Computed values

Calculations on the reaction CH3CCH3* → CH3CCH2* + H* on Si/Ti-terminated C54-TiSi2(131) (axes a < b < c) with r2SCAN+rVV10//rev-vdW-DF2 (remark: not checked against measurements) yield a reaction energy E_rxn, non-interacting separate adsorbates of 0.09 eV.
Calculations on the reaction O-H* + Ru(EtCp)2 → O-Ru(EtCp)* + EtCpH (Ru(EtCp)2 = bis(ethylcyclopentadienyl)ruthenium) at a full inhibitor layer of (dimethylamino)trimethylsilane (bound by SiMe3(NMe2) + H* → SiC3H9* + C2H7N; 2.8 per nm²) on amorphous SiO2 surface bearing 4.1 OH groups per nm² (lateral cell area: 1.45 nm²) with rev-vdW-DF2//r2SCAN+rVV10 (remark: not checked against measurements; one patch of a glass that a learned potential made; the slab has a lower form) yield a reaction energy from the separated reactants to the adsorbed products of 2.91 eV and a ΔE, separated reactants → separated products of 2.67 eV.
With RPBE//rev-vdW-DF2, we obtain for the reaction Ru(Me-amd)2(CO)2* → Ru(CH3NC(CH2)NCH3)(Me-amd)(CO)2* + H* on Ru(10-11) (Me-amd: N,N'-dimethylacetamidinate) (remark: this method puts whole depositions too far uphill) a reaction energy E_rxn, non-interacting separate adsorbates of -0.10 eV.
Calculations on the fragmentation of adsorbed AlH(CH3)2Br into AlH(CH3)Br and CH3 adspecies on Al-terminated Al3Ti(110) with r2SCAN+rVV10//rev-vdW-DF2 (remark: this method puts whole depositions too far uphill) yield a reaction energy E_rxn, non-interacting separate adsorbates of 0.01 eV.
With RPBE//rev-vdW-DF2, we obtain for C2H5(a) → CH3CH(a) + H(a) on CoSi(100)-Co/Si (remark: not checked against measurements) a reaction energy E_rxn, non-interacting separate adsorbates of 0.46 eV.
Calculations on SiH4* + Cl* → SiH3* + HCl* on Si-terminated Mo3Si(110) with optB88-vdW//rev-vdW-DF2 (remark: not checked against measurements) yield a reaction energy E_rxn, non-interacting separate adsorbates of 1.08 eV.
With HSE06-D3(BJ)//r2SCAN+rVV10, we obtain for the ligand transfer F* + BCl3 → Cl* + BFCl2, which hands Cl to a top Al atom (originally bonded to 3 O and 3 F; already with 1 Cl in place of as many F) on (0001) surface of fluorinated α-Al2O3, 15.3 F atoms/nm² (lateral cell area of 1.37 nm²) (remark: not checked against measurements; a surface atom is also pulled from its site) an E(adsorbed products) − E(separated reactants) of 1.81 eV.
With ωB97M-V//r2SCAN+rVV10, we obtain for the reaction Cl* + H* → HCl(g) (recombinative desorption) with one atom from each of two neighbouring top atoms that aren't dimerised (SiH-Cl and SiH-H) on otherwise H-covered Si(001)-2×1 under −1.5% in-plane strain (2.29 nm² slab cell) (remark: not checked against measurements) a reaction energy to the separated products of 0.97 eV, an E_rxn, adsorbed final state, no desorption of 0.83 eV and an energy of desorption of the gaseous product of 0.14 eV.
With r2SCAN+rVV10//rev-vdW-DF2, we obtain for on Rh(211), the step SiH3OC(CH3)(CHC(CH3)(O))(a) → acac(a) + SiH3(a) (acac: acetylacetonate) (remark: not checked against measurements; a lower, chelated state may have been missed; a bond is so stretched that an adsorbate may be little more than its pieces; the slab's lower magnetic state isn't used) a reaction energy E_rxn, non-interacting separate adsorbates of -1.94 eV.
With r2SCAN+rVV10//rev-vdW-DF2, we obtain for CNH(a) → CN(a) + H(a) on IrAl(110)-Al/Ir (remark: not checked against measurements) a reaction energy E_rxn, non-interacting separate adsorbates of 0.00 eV.
With r2SCAN+rVV10//rev-vdW-DF2, we obtain for the transfer of one chlorine atom from adsorbed Mo(NH)(OH)Cl to the Mo/N-terminated β-Mo2N(001) surface to leave adsorbed Mo(NH)(OH) (remark: this method puts whole depositions too far uphill) a reaction energy E_rxn, non-interacting separate adsorbates of -0.20 eV.
Calculations on the reaction C2H5* + H* → C2H6(g) (recombinative desorption) at two bonded surface atoms (Ga-C2H5 and N-H) on otherwise clean (11-20)-oriented GaN surface (1.14 nm² slab cell) with ωB97M-V//r2SCAN+rVV10 (remark: not checked against measurements) yield a reaction energy to the separated products of 1.02 eV, an E_rxn, adsorbed final state, no desorption of 0.61 eV and an energy of desorption of the gaseous product of 0.41 eV.